Computed values

| Crystal | Case | Method | Remark | r(Ta···I) of the scissile bond in the transition structure [Å] | Modulus of the imaginary harmonic frequency of the transition structure on a rigid slab [cm^-1] | net charge on the adsorbate at the saddle point (Bader partitioning) [e] | ZPE correction to the forward barrier [eV] |
|---|---|---|---|---|---|---|---|
| the reaction TaI5* → TaI4* + I* on Al-terminated Al3Ta(110) precovered with 3.6 CH3CH(CH2)CH3 per nm² | 1.4 nm² cell | rev-vdW-DF2 | the layer rearranges into a higher form than its reference, and a lower one may exist | 3.43 | 27 | -0.42 | -0.01 |